Simulation summary

Ir in Fm-3m, decohesion at a (111) layer of indium atoms substituting for iridium, 3.91 In atoms/nm² (1 per 4 primitive surface cells), charge-neutral supercell, cleaved between atomic layers 2.22 Å apart
functional: r²SCAN+rVV10 on r²SCAN geometries
remark: not checked against measurements
change in the work of rigid separation from the pure host value, per indium atom: -0.94 eV
peak cohesive stress in unrelaxed cleavage, approximated by the stress at r2SCAN's peak-stress opening: 39.6 GPa
estimated change in peak cohesive stress (σ_max − σ_max,pure)/σ_max,pure at the r2SCAN peak-traction opening: -12.1 %